First-principles data

compound	case	method	distance between Mg and its nearest neighbor P in the 0 charge state [Å]	off-centre displacement of the Mg atom at charge 0 [Å]
cubic aluminum phosphide	substitutional Mg impurity at the Al site (Mg_Al)	r2SCAN meta-GGA	2.44	0.08